{"formula": "gaseous CuCl(PF3)", "case": "name: chloro(trifluorophosphine)copper", "xc": "ωB97X-D3(BJ)", "Hirshfeld charge on Cu [e]": 0.30, "Hirshfeld charge on Cl [e]": -0.43, "Hirshfeld charge q(PF₃) [e]": 0.13}